gas-phase reaction AlH2(SMe) → AlH2 + SMe / PBE0-D3(BJ) (remark: not checked against measurements) / bond strength as the dissociation enthalpy at T = 298 K: 367.4 kJ mol⁻¹ / ΔrS(298 K, 1 bar): 150 J/(mol K)
gas-phase reaction AlH2Cl → AlCl + H2 / CCSD(T)//PBE0-D3(BJ) (remark: the same calculation in ωB97M-V missed its lab check on main-group barriers) / ΔH‡ at 298 K for one step: 314.3 kJ mol⁻¹
gaseous GeMe3(NHMe) / PBE0-D3(BJ) / dipole moment of the molecule, μ: 0.79 D / E_HOMO: -6.24 eV / calculated E_gap (HOMO-LUMO): 5.96 eV / E_ZPE: 430.2 kJ mol⁻¹ / entropy at 298 K and standard pressure: 430 J/(mol K) / wavenumber of the strongest IR-active mode in the harmonic approximation: 836 cm-1
amorphous-phase InGaZnO4, Ga atom (bonded to 4 O; 3.60 Å from the defect) at an O vacancy holding one H (charge +1; as H on metal; the missing O was bonded to 2 In and 1 Zn; nearest metals In at 2.0 Å, In at 2.2 Å, Zn at 2.6 Å, Ga at 3.4 Å and Ga at 3.6 Å) / r2SCAN (remark: not checked against measurements; a learned potential made the glass; includes a lasting rearrangement of the glass; without the cell's charged background, about 0.2 eV higher per unit of positive charge; with the core hole its sign may differ) / initial-state gallium 1s core-electron binding energy minus its mean value in the film without defects: -0.24 eV / initial-state Ga 1s core-level binding energy shift relative to the same atom in the defect-free structure: -0.19 eV
reaction AlH3(N(CH3)3)* → AlH2(N(CH3)3)* + H* on Al-terminated RuAl(100) precovered with 22.3 Ru per nm², 1.07 nm² cell / r²SCAN+rVV10//rev-vdW-DF2 (remark: the same calculation in rev-vdW-DF2 missed its lab check on clean surfaces' barriers; may include the slab's own magnetism; the layer is metastable) / saddle-point energy with respect to the gaseous reactant: -5.60 eV / change in transition-state energy from the clean surface, with both energies relative to the gas: -4.28 eV
wurtzite-structure ZnO with 2.08% cation-site occupancy by hafnium and 2.08% charge-compensating metal-site vacancies, stress-free, one quasi-random Zn46HfO48 cell / PBEsol (remark: the same calculation in r2SCAN+rVV10 missed its lab check; the gap is narrow, which makes responses unsure) / ε_∞,⊥: 5.16 / high-frequency dielectric constant parallel to the c axis: 5.15
aqueous speciation reaction [NbO(C2H3O2)(OH)2(H2O)] + H2O = [NbO(C2H3O2)(OH)3(H2O)]^- + H^+, ligand, in any protonation state: acetate / PBE0-D3(BJ)/SMD//B3LYP-D4 with no outer waters and a literature proton hydration energy (remark: the same calculation in ωB97M-V/SMD missed its lab check; the method's mean absolute error on like measurements is 4.1 log units) / −log₁₀ K_a (T = 25 °C): 6.2
Ru(0001), with a full layer of H in fcc hollows, C atom (in C4H9O; bonded to 2 H and 2 C; one of 2 alike) of reacted butanal (turned into C4H9O (with H from the slab, on Ru)), coverage 0.99 per nm² / r²SCAN+rVV10 (remark: other products may be lower) / shortest C-H bond distance: 1.09 Å / longest C–H bond: 1.10 Å / d_min(C–C): 1.52 Å / largest bonded C–C distance: 1.53 Å / height relative to the topmost heavy atom of the surface before adsorption: 3.8 Å
gas-phase reaction SiCl3N(C(CH3)(NCH3))(CH3) → SiCl3NC(CH3)(NCH3) + CH3 / ωB97M(2)//PBE0-D3(BJ) (remark: not checked against measurements) / reaction enthalpy at 298 K: 367.6 kJ mol⁻¹
fluorine-terminated bixbyite-type In2O3(111) with a F surface density of 3.4 nm⁻², reaction In(CH3)3* → In vacancy + In(CH3)3(g) at a top In atom (originally bonded to 3 O and 3 F), 1.78 nm² cell / HSE06-D3(BJ)//r²SCAN+rVV10 (remark: not checked against measurements; a state may be metastable) / E_des(etch product): 1.51 eV
gas-phase reaction Pd(triaz)2 → Pd(triaz) + triaz, triaz: 1,3-diisopropyltriazenido / ωB97M-V//PBE0-D3(BJ) (remark: not checked against measurements) / bond strength as the dissociation enthalpy at T = 298 K: 312.7 kJ mol⁻¹ / ΔG (298 K, 1 bar): 240 kJ mol⁻¹ / ΔG (500 K, 1 bar): 190 kJ mol⁻¹ / ΔG (700 K, 1 bar): 140 kJ mol⁻¹
indium zinc oxide (amorphous, 1 In per 1 Zn), 15 non-hydroxyl O atoms (those within 4 Å of the defect) at interstitial H (charge +1; as a hydroxyl; nearest metals Zn at 2.4 Å, Zn at 2.6 Å, In at 2.6 Å, In at 2.8 Å and In at 3.0 Å) / r2SCAN (remark: not checked against measurements; a learned potential made the glass; without the cell's charged background, about 0.2 eV higher per unit of positive charge) / initial-state contribution to the mean oxygen 1s binding-energy shift from the same atoms in the absence of the defect: 0.15 eV